First-principles data

At the HSE level, the (110) surface of FeAl in Imma (9.6 Å film) shows a work function of 4.38 eV.
According to HSE12, a slab model of the (100) surface of SrMnSi (strontium manganese silicide) (film thickness ~10 Å, plane indexed on the ordered lattice, La replacing the outermost Sr atoms) (remark: doubtful) has a work function of 2.87 eV.
At the GGA-PBEsol level, the (10-10) surface of La3CoGa3Sn2 in P-62m (12.8 Å film) shows a work function of 3.18 eV.
According to vdW-DF3-opt2, the (11-20) surface of Sc4GaC2Sb in P-6m2 (5.0 Å film) has a work function of 3.79 eV.
At the TM level, the (001) surface of NbCoSi in P4/nmm (18.5 Å film) shows a work function of 3.37 eV.
At the r²SCAN level, a (110) slab of intermetallic V2Pd5 in No. 15 (8.7 Å thin film) shows a work function of 4.47 eV.
According to MS-B86bl, the (100) surface of Y2Pd2In in P4/mbm (7.7 Å film) has a work function of 2.96 eV.
According to DFT-LDA, the neutral point defect Vac_Hf in a sheet of HfPtSe2Te2 (supercell of 36 atoms) (remark: doubtful) has a work function of 5.33 eV.